DFT-r2SCAN gives Mg₃ZnSTe₃ (R3m) a lowest ω_opt(Γ) (< 0 if imaginary) of 61.61 cm^-1, an average ε∞ of 5.319, a long-wavelength refractive index n∞ averaged over polarisation directions of 2.306 and a birefringence n∥ − n⊥ relative to the optic axis of -0.038.

DFT-PBEsol gives HgSn₂ZnTe₄ (C2/m) a lowest ω_opt(Γ) (< 0 if imaginary) of 45.82 cm^-1.

PET-OMAD-S+D3(BJ) (machine-learned potential) predicts that TaTe₂H (R3m) has a lowest ω_opt(Γ) (< 0 if imaginary) of 112.5 cm^-1.

DFT-r2SCAN gives Mg₃Al₂O₆ (R3m) (on the lattice of Mg3Ga2O6) a lowest ω_opt(Γ) (< 0 if imaginary) of 88.57 cm^-1, an average ε∞ of 2.989, a long-wavelength refractive index n∞ averaged over polarisation directions of 1.729 and a birefringence n∥ − n⊥ relative to the optic axis of -0.031.

DFT-r2SCAN gives ScCuSn (P6₃mc) a lowest ω_opt(Γ) (< 0 if imaginary) of 99.52 cm^-1.

DFT-r2SCAN predicts that BaSc₂AgZn (I4mm) has a lowest ω_opt(Γ) (< 0 if imaginary) of 79.37 cm^-1.

DFT-HSE06 predicts that SrGaAlSe4 (P4/nbm) has a lowest ω_opt(Γ) (< 0 if imaginary) of 50.02 cm^-1.

DFT-r2SCAN gives Pb₂ZnSe₃ (Cc) (on the lattice of Cd2ZnSe3) a lowest ω_opt(Γ) (< 0 if imaginary) of 29.66 cm^-1.

DFT-PBEsol gives L10 ZnPt a lowest ω_opt(Γ) (< 0 if imaginary) of 159.8 cm^-1.

DFT-HSE06 predicts that Ti₄PdAg (Cmmm) has a lowest ω_opt(Γ) (< 0 if imaginary) of -55.60 cm^-1.

MACE-MPA-0 (machine-learned potential) predicts that Sc2Fe2Al (Immm) has a lowest ω_opt(Γ) (< 0 if imaginary) of 145.4 cm^-1.

PET-MAD-S 1.6 (machine-learned potential) gives Ca3Cu2Zn2P4 (P-3m1) (-4.5% uniaxial strain along [0001], other dimensions held) a lowest ω_opt(Γ) (< 0 if imaginary) of 61.95 cm^-1.

MACE-MPA-0 (machine-learned potential) predicts that barium metaniobate (P4/mmm) has a lowest ω_opt(Γ) (< 0 if imaginary) of -186.2 cm^-1.

DFT-HSE06 gives HfAg₂ (P4/nmm) a lowest ω_opt(Γ) (< 0 if imaginary) of 63.53 cm^-1.

DFT-PBEsol predicts that CsHO (Cmc2₁) has a lowest ω_opt(Γ) (< 0 if imaginary) of 58.94 cm^-1, an average ε∞ of 3.120 and a long-wavelength refractive index n∞ averaged over polarisation directions of 1.766.

DFT-r2SCAN gives In₄NP₃ (P3m1) a lowest ω_opt(Γ) (< 0 if imaginary) of 43.14 cm^-1.

DFT-PBEsol gives CuInSiS₄ (I4̄) (-0.5% biaxial strain in the (001) plane) a lowest ω_opt(Γ) (< 0 if imaginary) of 83.99 cm^-1, an average ε∞ of 7.221 and a long-wavelength refractive index n∞ averaged over polarisation directions of 2.687.

DFT-r2SCAN predicts that K₂Cd₂OSe₂ (C2/m) (+1.5% biaxial strain in the (010) plane) has a lowest ω_opt(Γ) (< 0 if imaginary) of 61.08 cm^-1.

DFT-r2SCAN gives Cd₆SSe₂Te₃ (P3m1) a lowest ω_opt(Γ) (< 0 if imaginary) of 19.07 cm^-1, an orientation-averaged phonon thermal conductivity at room temperature of 3.352 W/m-K, a κL perpendicular to c at room temperature of 3.620 W/m-K and an average lattice thermal conductivity of the isotopically pure crystal at room temperature of 3.390 W/m-K.

PET-OMat-S (machine-learned potential) gives Rh₂PdZn₃ (P4/mmm) (+0.5% biaxial strain in the (100) plane) a lowest ω_opt(Γ) (< 0 if imaginary) of 97.11 cm^-1.

r2SCAN+rVV10 predicts that NbPt3S8 (P-3m1) (on the lattice of NbSn3S8) has a lowest ω_opt(Γ) (< 0 if imaginary) of -81.02 cm^-1.

PET-MAD-S 1.6 (machine-learned potential) gives CdHgS₂ (R3m) a lowest ω_opt(Γ) (< 0 if imaginary) of 18.72 cm^-1.

EAM (force field) gives Pt₈NiPd (P4/m) a lowest ω_opt(Γ) (< 0 if imaginary) of 79.69 cm^-1.

DFT-HSE06 predicts that SrW₂O₆ (C2/m) (-1.5% biaxial strain in the (001) plane) has a lowest ω_opt(Γ) (< 0 if imaginary) of 111.9 cm^-1.